First-principles data

Formula, Symmetry, Theory, Remark, Energy of mixing from PuOsB4 and PuRuB4 in the Cmmm structure [meV/atom]
Pu2RuOsB8, Amm2, HSE06, not the ground state; doubtful: it includes the strain energy of another functional's geometry, -1.322